Computed values

Q: What does r2SCAN+rVV10 give for a surface Cu atom (bonded to 9 Cu, and to Al of the adsorbate; level with the adsorbate-free surface's top heavy atom; one of 2 alike) beside the adsorbed product of the step AlMe2(OiPr) → AlMe(OiPr)* + Me* on bare Cu(111) (coverage 1.14 per nm²) (remark: the product may have lower forms)?
A: The shortest bond length Cu-Cu is 2.47 Å, the longest bond length Cu-Cu is 2.57 Å and the bond length Cu-Al (to the adsorbate) is 2.46 Å.